DFT results

| formula | symmetry | case | functional | remark | result |
|---|---|---|---|---|---|
| reaction TaCp(CO)2* → TaCp(CO)* + CO* on Si-terminated TaSi2(10-12) | - | - | rev-vdW-DF2 | the barrier may be too low, as DFT didn't follow the whole path | r(Ta···C) of the scissile bond in the transition structure 3.44 Å; modulus of the imaginary harmonic frequency of the transition structure on a rigid slab 87 cm^-1; net Bader charge on the adsorbate in the activated complex 0.06 e; ZPE(TS) − ZPE(reactant state) 0.00 eV |
| amorphous SiO2 with 4.1 Si-CH3 per nm² | - | etch step (*O)3Si(CH3) + HCl(g) → (*O)3SiCl + CH4(g) (HCl replacing CH3), at the Si that starts bonded to O at 1.62, O at 1.64, O at 1.67 and C at 1.85 Å, whose 1.85 Å bond breaks, 1.45 nm² cell | r2SCAN+rVV10 | one patch of a glass that a learned potential made; one site of one small amorphous model | slab HOMO energy vs. vacuum before the reaction step -7.25 eV; E_LUMO (slab, before reaction, vs. vacuum) -1.11 eV; change in outward dipole moment per cell from the initial surface to the transition state -0.50 e Å |
| an O vacancy near the interface of SiO2 on Si0.75Ge0.25(001) strained to Si | - | 0.9 Å into the Si0.75Ge0.25 from interface 1, total charge 0, reaction: Si-Si + H2 → Si-H + H-Si | HISS + transition-state theory with a kT/h prefactor | one path at one site in one model; not checked against measurements | base-10 logarithm of the reverse rate constant (s⁻¹) including zero-point energy at 125 °C -15.6; base-10 logarithm of the reverse rate constant (s⁻¹) including zero-point energy at 400 °C -3.7 |
| N substituting for one Ru atom in the first layer of the Ru(0001) surface | - | N moves off-site on relaxation | r2SCAN+rVV10 on rescaled rev-vdW-DF2 geometries | the same calculation in rev-vdW-DF2 missed its lab check on pure metals; metastable, as the impurity lies lower away from the site | E_form(N_Ru) with respect to NH₃(g) − 3/2 H₂(g) and solid Ru 1.83 eV; ΔE_seg (this site minus the equivalent site at 4.2 Å depth) -2.48 eV |
| gaseous Pd(nacnac)2 | - | nacnac: N,N'-dimethyl-2,4-pentanediiminato | PBE0-D3(BJ) | - | permanent dipole moment 0.00 D; HOMO eigenvalue -4.60 eV; calculated H-L gap 3.95 eV; ZPVE 1026.9 kJ mol⁻¹; standard-state entropy at 298 K 623 J/(mol K); calculated harmonic wavenumber of the strongest IR absorption band 1547 cm^-1 |
| the gas-phase reaction HfCp(NMe2)3 + NH3 → HfCp(NH2)(NMe2)2 + HNMe2 | - | - | ωB97M-V//PBE0-D3(BJ) | not checked against measurements | enthalpy of reaction at 298 K -0.9 kJ mol⁻¹; reaction free energy at 298 K and 1 bar -8 kJ mol⁻¹; reaction free energy at 500 K and 1 bar -15 kJ mol⁻¹; reaction free energy at 700 K and 1 bar -22 kJ mol⁻¹ |
| Si–H cleavage of SiF₃-H by F⁻ (in water) | - | microsolvated by 3 extra waters, 1 mol/L etchant, associative route | r2SCAN-D4/SMD//B3LYP-D4 | this method missed its lab check; no saddle was found, so a constrained structure stands in for it | G_rel of the 1st TS (forming Si–F bond, 25 °C, zero at separated reactants) 28.2 kJ mol⁻¹ |
| monolayer H-WTe2 on a polar monolayer of α-In2Se3 | - | 2×2 on √3×√3 cells, rotated by 30°, the polar layer strained to fit, the polar layer's dipole away from H-WTe2, which lies on its sixfold side | rev-vdW-DF2 | not checked against measurements; rough, as the gap is nearly or fully closed | interlayer E_bind 17.29 meV/Å^2; interlayer distance between facing atomic planes 3.490 Å; step in the planar-averaged electrostatic potential, upper vacuum minus lower -0.579 V |
| pair of neutral F and Kr atoms in vacuum | - | lowest-energy electronic state found | scalar-relativistic r2SCAN | - | ε_HOMO(R = 1.6 Å) -5.07 eV; ε_HOMO(R = 1.8 Å) -6.81 eV; ε_HOMO(R = 2 Å) -8.24 eV; ε_HOMO(R = 2.2 Å) -9.19 eV; ε_HOMO(R = 2.4 Å) -9.50 eV |
| the reaction Al(CH3CH(CH2)CH3)3* + Ti(N(CH3)2)2Cl2* → Al(CH3CH(CH2)CH3)3Cl* + Ti(N(CH3)2)2Cl* on Al-terminated γ-TiAl(110) | - | - | rev-vdW-DF2 | this method missed its lab check | E_act vs. separately adsorbed reactants 0.54 eV |
| an adatom of S on free-standing monolayer 2H-MoSe2 | - | - | rev-vdW-DF2 | such values missed their lab check | acceptor ionization energy (0/-) 1.79 eV; (0/-) charge transition level below the CBM -0.29 eV; defect level ε(0/-1) with respect to the vacuum level -3.75 eV |
| amorphous InGaZnO4 of low density (4.75 g/cm³) | - | O atom (bonded to 3 Ga and 1 Zn at 1.81 to 2.21 Å), defect-free, quenched sample 7 | HSE06 on r2SCAN geometries | such values missed their lab check; a learned potential made the glass | ¹⁷O NMR quadrupolar coupling parameter C_Q -3.10 MHz |
| single Rh atom on freestanding graphene with a divacancy reconstructed into three pentagons and three heptagons | - | adsorbed state, relaxed | r2SCAN+rVV10 | - | Rh Bader charge 0.35 e; nearest-neighbour Rh–C distance 1.96 Å |
| gas-phase dissociative ionization e⁻ + CuCp(C2Me2) → CuCp⁺ + MeC≡CMe + 2 e⁻ | - | C2Me2: 2-butyne | r2SCAN-D4//ωB97X-D3(BJ) | not checked against measurements | 0 K thermochemical threshold energy 9.48 eV |
| indium(III) antimonide (InSb) | - | Tiᵢ center, chemical potentials referenced to the elemental phases | rev-vdW-DF2 with HSE06 band edges | an unsure finite-size correction; a lower state may be missing; not checked against measurements | midgap formation energy 1.22 eV; most stable charge state with the Fermi level at midgap 3 e |
| the gas-phase ion-pair formation e⁻ + IrO2(OH) → IrO2⁺ + OH⁻ + e⁻ | - | - | B2GP-PLYP-D3(BJ)//ωB97X-D3(BJ) | not checked against measurements | 0 K thermochemical threshold energy 12.11 eV |
| RhSi(011) surface reaction SiH₃OC(CH₃)(CHC(CH₃)(O)) → SiH₂OC(CH₃)(CHC(CH₃)(O)) + H (all species adsorbed, Si termination, MnP prototype, axes b < a < c) | - | - | optB88-vdW//rev-vdW-DF2 | not checked against measurements; a lower, chelated state may have been missed | energy of reaction with all species adsorbed separately -1.41 eV |
| formation of SiF(OSiH₃)₃ and SiH₃(OH) from HF and Si(OSiH₃)₄ in aqueous solution | - | undissociated solutes at 1 mol L⁻¹ in pure water, no explicit solvent molecules | PBE0-D3(BJ)/SMD//B3LYP-D4 | checked against only a few measurements; the continuum hydrates HF too weakly | change in Gibbs energy on reaction at 25 °C -21.9 kJ mol⁻¹ |
| NF₃ on pristine cubic (bixbyite) Y₂O₃(111) | - | adsorbed as the whole molecule, 0.52 per square nanometre | rev-vdW-DF2//r2SCAN+rVV10 | not checked against measurements; at best metastable, as a reacted form is lower in r2SCAN+rVV10 | ΔE_ads (negative means binding) -0.37 eV |
| Al(Me-amd)(CH₃)₂ on the Al/Rh-terminated RhAl(110) surface | - | Me-amd: N,N'-dimethylacetamidinate | detailed balance with unit sticking on r2SCAN+rVV10//rev-vdW-DF2 | the same calculation in rev-vdW-DF2 missed its lab check on binding energies | log10(k_d/s⁻¹) for desorption at 200 °C 1.8; log10(k_d/s⁻¹) for desorption at 300 °C 5.1; log10(k_d/s⁻¹) for desorption at 400 °C 7.5 |
| a-In–Ga–Zn–O with cation ratio In:Ga:Zn = 3:2:1 | - | Zn atom (neighbours O at 1.88, 1.95, 2.01 and 2.28 Å; nearest metal Ga at 2.87 Å; 2.53 Å from the defect) at an O vacancy (charge +2; the missing O was bonded to 2 In, 1 Ga and 1 Zn; nearest metals Zn at 2.5 Å, In at 2.8 Å, Ga at 2.8 Å, In at 3.3 Å and In at 3.5 Å) | r2SCAN ΔSCF | not checked against measurements; a learned potential made the glass; includes a lasting rearrangement of the glass; without the cell's charged background, about 0.2 eV higher per unit of positive charge | ΔBE(Zn 2p) relative to the Zn mean in the defect-free film 0.82 eV |
| heavily Ga-doped 4H-SiC (P6_3mc) with 6.25% substitution on the C sublattice (3.0×10²¹ cm⁻³) | - | ordered neutral h-site dopants, 4 Si neighbors, undoped-host lattice (r2SCAN), site sym. 3m, w/o SOC | r2SCAN | not checked against measurements; another form is close in energy, and other methods may prefer it; the valence band edge is ill-defined | calculated mean energy of the lowest minority-spin impurity band in the gap (above the valence band edge) 0.060 eV; calculated bottom of the lowest minority-spin impurity band in the gap (above the valence band edge) -0.69 eV; calculated top of the lowest minority-spin impurity band in the gap (above the valence band edge) 0.72 eV; occupancy f of the lowest minority-spin impurity band (IB) in the gap 100 %; share on Ga of the lowest minority-spin impurity band in the gap 29 %; lowest minority-spin in-gap IB weight on Ga's neighbors 30 % |
| PZT 50/50 (Pb₂ZrTiO₆) | #160 | W_Pb center, Wyckoff 3a site with 9 O neighbours, mean distance 2.77 Å, under the most favourable growth conditions, Δμ_W = -2.56 eV and Δμ_Pb = 0 eV relative to the elemental phases | r2SCAN with HSE06 band edges | not checked against measurements | charge-state -2 formation energy (E_F at the VB maximum) 11.50 eV; charge-state -3 formation energy (E_F at the VB maximum) 14.89 eV; charge-state -4 formation energy (E_F at the VB maximum) 18.22 eV; midgap formation energy 2.38 eV |
| a rearranged form of amorphous Al2O3 with OH, after replacing 1.8 OH per nm² by F | - | 1.11 nm² cell | r2SCAN+rVV10 | one patch of a glass that a learned potential made | no. of broken back bonds (whole cell) 0.0 |